Mg$_4$Cu$_3$Ge (space group C2/m)
functional: PBEsol
near-Fermi-level density of states (DOS, window half-width ≈ 0.4 eV): 0.289 states/eV per atom

TaNb$_2$ (space group Cmmm), neutral tantalum-on-niobium antisite (next to 4 Nb and 4 Ta), periodic cell with 24 atoms
functional: r2SCAN+SOC
near-Fermi-level density of states (DOS, window half-width ≈ 0.4 eV): 1.325 states/eV per atom

LaBrI2 (space group P21/m)
functional: HSE06
formation enthalpy: -1.99 eV/atom

SrTaNO$_2$ (space group I4cm)
functional: PBEsol
computed E$_g$: 1.21 eV
experiment: SrTaNO2 (perovskite, I4/mcm): optical gap 2.1 eV (powder, from absorption onset wavelength, diffuse reflectance)